{"compound": "GaAlPSb", "space_group": "Cm", "system": "(010) facet, 4.1 Å thick", "method": "r2SCAN meta-GGA", "theoretical min. direct gap [eV]": 1.918}
{"compound": "Mg2AgInS4", "space_group": "Cm", "system": "(010) surface, 10.1 Å film", "method": "DFT (PBEsol)", "theoretical min. direct gap [eV]": 1.245}